Computed values

compound	functional	energy from the start [eV]
HfO2: polar orthorhombic HfO2 with 1 O and 2 Ti added, and 2 Hf removed, in charge state −2, structure ad92e3	PBEsol	-0.14
WS2: monolayer WS2 with 3 S removed, structure 4a26b2	DFT-r2SCAN	-0.35
Si: the Si(001) surface with 2 F and 2 O added, structure d5bba3	PBEsol	-0.31
SiC: 4H-SiC with 2 C added and 1 Si removed, structure 8dca1e	DFT-r2SCAN	-0.91